[LAK on r2SCAN geometries] a-InGaZnO4 obtained at a quenching rate of 3 K ps⁻¹, In atom (neighbours O at 2.01, 2.03 and 2.16 Å; H at 1.84 Å; nearest metal Zn at 3.27 Å; 1.84 Å from the defect) at an O vacancy holding two H (charge +2; as one H on metal and a hydroxyl; the missing O was bonded to 2 In and 1 Zn; nearest metals In at 2.1 Å, Zn at 2.1 Å, In at 2.2 Å, Ga at 2.9 Å and Zn at 3.4 Å) (remark: such values missed their lab check, which had only other elements; a learned potential made the glass): quadrupole coupling constant C_Q of ¹¹⁵In = -251 MHz, electric field gradient asymmetry parameter = 0.88